Calculated properties

Formula & Symmetry & Case & Functional & Remark & Adsorption energy per H atom (against ½ H2, negative if bound, without zero-point energy) [eV] \\
\hline
Rh & Fm-3m & free-standing 3.08 nm thick (111) film, 14 atomic layers, with 8 H atoms/nm² adsorbed in an ordered layer on the top face & PBEsol on rescaled r²SCAN geometries & not checked against measurements & -0.71 \\